DFT results

| Compound | Space group | System | Functional | Remark | Result |
|---|---|---|---|---|---|
| 1T-TiS2 | P-3m1 | - | optB86b-vdW | - | net moment 0.00 μB per atom |
| ZnAl2SnAs4 | I-42m | (102) surface | RPBE | relaxed again to a volume 10% larger than its try's | adsorption energy of H by RPBE 0.00 eV |
| CsKAu2 | Pmmn | - | r²SCAN+rVV10 | - | volume 34.5 Å³ per atom |
| monoclinic Y₆Mg₆N₄Se₇Br₂F₂(203̄) | C2/m | - | r2SCAN | - | ionization potential 4.78 eV |